Calculated properties

monoclinic InGaZnO4 [P2/m, no. 10], oxygen–zinc divacancy (V_O–V_Zn), with its cations ordered, on the O site with 2 Ga + 2 Zn neighbours at a mean 1.99 Å, net spin 1 μB at charge +1 and 0 μB at charge 0 by r²SCAN (remark: one charge is never the lowest (negative U); such barriers missed their lab check, and real ones can be far lower) -> classical electron-capture energy barrier from the crossing of the configuration-coordinate curves, initial charge +1 0.96 eV